## ferroelectric Pca2_1 HfO2(111) film sandwiched between Ru(0001) electrodes under short-circuit conditions, 6 cation planes thick, hcp Ru strained to fit the film, abrupt single-domain model, polarization counted from cubic fluorite, with 1/2 O added and 1/2 H added for each outermost cation at its top interface, polarized away from the top interface
r²SCAN+rVV10 results
remark: not checked against measurements
out-of-plane polarization change ΔPz from cubic fluorite to the film-center structure at zero field: 29.4 μC cm⁻²
dielectric displacement at the film centre: 28.8 μC cm⁻²
out-of-plane strain at the film centre with respect to bulk constrained to the same in-plane lattice: 0.0 %
mean cation–anion relative polar displacement along the plane normal in the bulk: 0.17 angstrom